Simulation summary

tetragonal PtMn (P4/mmm, no. 123), +0.75% (110) biaxial strain; r²SCAN; cell length a: 2.840 Å; c: 3.689 Å; crystal density: 13.95 g/cm3; average nearest-neighbor distance: 2.716 Å; shortest Pt–X distance (X in the first shell): 2.716 Å; distance from platinum to the furthest atom in its first coordination sphere: 2.840 Å; vs measured: unstrained PtMn (L1_0, P4/mmm): a = 2.83, c = 3.665 Å (primitive tetragonal cell)